According to PBEsol+DMFT, epsilon-Co3N ((11-20) biaxial strain, ε = -1%) has a calculated energy gap of 0.00 eV.
At the HSE06 level, rhombohedral Zn2In3MnS8 (space group R-3m, #166) shows a calculated energy gap of 0.00 eV.
At the r2SCAN+rVV10 level, monoclinic Co2Pd5Ni5 (space group C2/m, #12) shows a calculated energy gap of 0.00 eV.
At the BEEF-vdW level, TaV3Ir2Co4 (space group Cmmm) shows a calculated energy gap of 0.00 eV.
At the HSEsol level, an isolated sheet of FeCl3 (remark: not the ground state) shows a calculated energy gap of 2.71 eV.
According to HSE06, orthorhombic BaTiSb2 (space group Cmcm, #63) has a calculated energy gap of 0.00 eV.
According to B3LYP, rhombohedral LaFCl2 (space group R3m, #160) (under uniaxial strain of +1.5% in the [1-100] direction) has a calculated energy gap of 6.28 eV.
At the HSE06 level, PbHg4S5 (space group P3m1) shows a calculated energy gap of 0.53 eV.